[r2SCAN+rVV10] BF3 adsorbate on a dried a-SiO2 slab with strained, exposed Si and 1.4 free OH groups/nm², molecularly adsorbed at 0.69 per nm² (remark: one small patch, and a learned potential made the glass; the surface is metastable, as it has a lower form; at best metastable, as a reacted form is lower in r2SCAN+rVV10): shortest bond from adsorbate B to surface O = 1.58 Å, shortest hydrogen bond (O-H···F, from the surface's H to the acceptor) = 1.93 Å, largest change in B-F bond length on adsorption = 0.073 Å
[LDA on r2SCAN+rVV10 geometries] freestanding (211)-oriented antipolar Pbca ZrO2 thin film with a thickness of 2 cation layers, indices based on a 10.1 × 5.3 × 5.1 Å unit cell, bare surfaces (remark: not checked against measurements): energy of the crystal that it was cut from relative to the bulk monoclinic (P21/c) phase = 26.4 meV per cation
[r2SCAN+rVV10] HCOOH adsorbed on bare Cu2O(111), coverage 0.81 per nm², intact (remark: partly dissociated, with a bond stretched by over 18%): net Bader charge on the adsorbate = -0.02 e, vacuum level shift on adsorption = -0.20 eV
[r2SCAN+rVV10] otherwise Cl-covered Si(001)-2×1, reaction C2H4(g) → C2H4* (addition to dangling bonds; one C atom bonds to each site) at the two atoms of one dimer (bare Si and bare Si), 2.36 nm² cell (remark: so low a frequency is only rough): lower bound on the transition state's imaginary frequency = 159 cm-1
[B2GP-PLYP-D3(BJ)//ωB97X-D3(BJ)] electron-induced dipolar dissociation of gaseous La(SiH3)Cl2 into Cl⁻ and La(SiH3)Cl⁺ (remark: not checked against measurements): thermochemical threshold energy at 0 K = 7.48 eV
[ωB97M-V without VV10//ωB97X-D3(BJ)] gaseous AlCl2(NC4H8), name: dichloro(pyrrolidino)aluminium: dipole moment = 2.51 D
[HSE06 at r2SCAN's lattice] beta-Si3N4 (P6_3/m, no. 176), native silicon interstitial (Si_i), q = +3, point group Cs (remark: further local modes may be missing): bond length Si-N (the shortest at the defect) = 1.742 Å
[PW6B95-D3(BJ)//ωB97X-D3(BJ)] metathesis reaction ReCl5 + AlH3 → ReHCl4 + AlH2Cl in the gas phase (remark: not checked against measurements; strong spin-orbit coupling is left out): reaction enthalpy at 298 K = -98.3 kJ/mol